DFT results

Compound  Space group  System  Theory  Result
Zr3RuFe2  P4/mmm  neutral Ru vacancy, 24-atom cell  HISS  average DOS within approximately ±0.4 eV of the Fermi level 0.402 states/eV per atom; spin polarisation of the electronic states near the Fermi level -6.42 %; total spin moment per cell 3.791 μB; largest local spin magnetic moment μ_spin 1.866 μB
Sr6NbO8  Fm-3m  -  AM05  average DOS within approximately ±0.4 eV of the Fermi level 0.399 states/eV per atom
Nb3CN2  P2_1  point defect As_{N} (site 1 of 2), 1 out of 8  HSEsol+SOC  average DOS within approximately ±0.4 eV of the Fermi level 0.294 states/eV per atom
Sc4CdGa11  P4/mmm  intermediate defect pair  DFT-LDA  average DOS within approximately ±0.4 eV of the Fermi level 0.362 states/eV per atom
La5Cu4P4O4Cl2  I4/mmm  -  HISS  average DOS within approximately ±0.4 eV of the Fermi level 0.138 states/eV per atom
Ti3NbGe5Si3  P2  neutral point defect v_{Ti} (next to 5 Ge, 2 Nb, 5 Si and 2 Ti), 36-atom simulation cell  rSCAN  average DOS within approximately ±0.4 eV of the Fermi level 0.380 states/eV per atom
Ti3CrAl2C2  P3m1  point defect Zr_{Ti} (site 3 of 3), 1 out of 12  SCAN+rVV10  average DOS within approximately ±0.4 eV of the Fermi level 0.465 states/eV per atom
TiNbAu  P4/nmm  -  WC  average DOS within approximately ±0.4 eV of the Fermi level 0.900 states/eV per atom
Ba5V5O14  P-3m1  -  MS0  average DOS within approximately ±0.4 eV of the Fermi level 0.242 states/eV per atom; spin polarisation of the electronic states near the Fermi level 99.79 %; largest local spin magnetic moment μ_spin 2.045 μB
Ge5Si9C2  Pmm2  neutral Ge vacancy (next to 2 C and 2 Si), 32-atom cell  DFT (PBEsol)  average DOS within approximately ±0.4 eV of the Fermi level 0.149 states/eV per atom
Ta2NbMo8  C2/m  -  HSE12s  average DOS within approximately ±0.4 eV of the Fermi level 0.425 states/eV per atom
PtPdTe3Se  -  neutral Te vacancy (site 1 of 3) in a sheet, 24-atom cell  r2SCAN+rVV10  average DOS within approximately ±0.4 eV of the Fermi level 0.425 states/eV per atom
Fe3Ge  Fm-3m  point defect Si_{Ge}, 1 out of 8  DFT-LDA  average DOS within approximately ±0.4 eV of the Fermi level 0.972 states/eV per atom; spin polarisation of the electronic states near the Fermi level -4.50 %; largest local spin magnetic moment μ_spin 2.496 μB
MgFePd6  P4/mmm  point defect In_{Mg}, 1 out of 4  r2SCAN meta-GGA  average DOS within approximately ±0.4 eV of the Fermi level 0.718 states/eV per atom; spin polarisation of the electronic states near the Fermi level -20.53 %; total spin moment per cell 18.71 μB; largest local spin magnetic moment μ_spin 3.561 μB
Ru3OsP2O10  C2/m  -  DFT (PBEsol)  average DOS within approximately ±0.4 eV of the Fermi level 0.197 states/eV per atom; energy of mixing ΔE_mix (reference states: Os2PO5 and Ru2PO5, both in space group I41/amd) -4.347 meV per atom
CuAuSn  I4/mmm  point defect Pd_{Cu}, 1 out of 10  HSE06 hybrid DFT  average DOS within approximately ±0.4 eV of the Fermi level 0.256 states/eV per atom